DFT results

Pd5AuZn4 (P4/mmm)
functional: r²SCAN
G: 53.0 GPa
Young modulus: 143 GPa
Poisson's ratio: 0.35
ρ_calc: 11.5 g/cm^3
inverse volume compressibility: 162 GPa
universal anisotropy: 1.6

FeAs2O6 (C2/m)
functional: GW (G0W0@r2SCAN)
computed energy band gap: 2.13 eV